{"compound": "K2BaNpTe4", "space_group": "No. 10", "method": "r²SCAN+rVV10", "DOS-weighted average of E − E_VBM over occupied Np 5f states [eV]": -1.11, "n(Te 5s) per atom summed over filled states": 1.8, "DOS-weighted average of E − E_VBM over occupied Te 5s states [eV]": -9.76, "n(Te 5p) per atom summed over filled states": 4.9, "DOS-weighted average of E − E_VBM over occupied Te 5p states [eV]": -1.34}
{"compound": "cadmium sulphide", "space_group": "No. 223", "measured": "CdS (hexagonal, P63mc): band gap = 2.42 eV", "method": "r²SCAN+rVV10", "calculated band gap [eV]": 1.69}
{"compound": "PbTiTeO6", "space_group": "No. 163", "method": "r2SCAN", "effective mass of electrons in the (001) plane [m0]": 0.60, "electron effective mass along the c axis [m0]": 1.5}
{"compound": "Ba8PtGa2", "space_group": "C2/m", "method": "r2SCAN", "net magnetization [μ_B/atom]": 0.00}
{"compound": "NbRuPdPt", "space_group": "No. 47", "method": "r2SCAN", "N(E_F) including spin-orbit coupling [per eV per atom]": 0.74}
{"compound": "C16H28N2O5", "space_group": "No. 1", "method": "r²SCAN+rVV10", "modulus of rigidity [GPa]": 6.8, "Young's modulus E [GPa]": 17.3, "Poisson's ratio": 0.28, "calculated density [g cm⁻³]": 1.30, "bulk modulus under hydrostatic loading [GPa]": 12.2, "elastic anisotropy (universal index)": 2.9}
{"compound": "La3Pd4Ge4", "space_group": "No. 71", "method": "r2SCAN", "first-neighbor distance r(Pd–Ge) [Å]": 2.50, "first-neighbor distance r(La–Pd) [Å]": 3.25, "first-neighbor distance r(La–Ge) [Å]": 3.26}
{"compound": "Cm2ReO5", "space_group": "No. 87", "method": "r2SCAN", "electron band mass [m0]": 2.30}
{"compound": "Na3Mg2CoO6", "space_group": "No. 12", "method": "r²SCAN+U", "enthalpy of formation [eV atom⁻¹]": -1.91}
{"compound": "FeSe2O5", "space_group": "No. 15", "method": "r²SCAN+U", "volume [A^3/atom]": 13.8}
{"compound": "Ni8Pt2Ge", "space_group": "No. 12", "method": "r2SCAN", "ω_p [eV]": 4.26, "√⟨v_F²⟩ [×10⁵ m/s]": 2.89, "ρλ [×10⁻¹⁶ Ω m²]": 10.7, "ħω_p,min [eV]": 3.94, "ω_p,max [eV]": 4.46, "ρλ product along the best axis [×10⁻¹⁶ Ω m²]": 8.80}
{"compound": "Ti2MoSn", "space_group": "No. 123", "method": "r2SCAN", "electronic density of states at the Fermi level N(E_F) [per eV per atom]": 0.56}